Simulation summary

[r²SCAN+SOC] Cu3Ir4Ga2 (space group P-3m1): volume = 13.2 Å³ per atom
[DFT-PBEsol] Ti3V3Mo2WCo3 (space group Imm2): volume = 13.3 Å³ per atom
[r²SCAN+rVV10] Mg4ZnS2Te3 (space group R3m): volume = 27.7 Å³ per atom
[DFT-r2SCAN] Ca4PBiBr2 (space group P2/m): volume = 30.1 Å³ per atom